When W4Se5Te3 [Cm] (+0.8% (100) biaxial strain) is calculated with PBE+D3(BJ), the longest Se bond length in the first coordination shell is 2.558 Å and the lattice strain perpendicular to the (100) planes is -0.330 %.
When TiZr2SSe5 [Cm] (at 4 gigapascals) is calculated with r2SCAN+D3(BJ), the longest Se bond length in the first coordination shell is 2.666 Å and the dilatation ΔV/V is -8.535 %.
We ran DFT (PBE) on GeSc2SeTe3 [Imm2] (-1.2% biaxial strain in the (001) plane) and found that its longest Se bond length in the first coordination shell is 2.874 Å and its lattice strain perpendicular to the (001) planes is 0.738 %.
When Mg3Zn5SSe7 [Pm] (+3% biaxial strain in the (010) plane) is calculated with DFT (PBE), the longest Se bond length in the first coordination shell is 2.673 Å and the lattice strain perpendicular to the (010) planes is -2.031 %.